Computed values

- BaScAlB2O7 in R3: optB88-vdW cell volume per atom 16.4 Å³/atom
- ScAg2, thin film exposing the (100) face, approximately 7 Å thick, with Hg on the outermost Ag sites: DFT-PBE mean nearest-neighbour distance 2.910 Å, thickness between the outermost atoms 5.902 Å, nearest-neighbour distance from a substitution site to the rest of the slab 2.962 Å
- HfZr2Ni3Al3 in Amm2: SevenNet-l3i5 (machine-learned potential) cell volume per atom 15.9 Å³/atom
- TiCoSi in Pnma: DFT (LDA) D(E) averaged from about 0.4 eV below to about 0.4 eV above E_F 0.744 states/eV per atom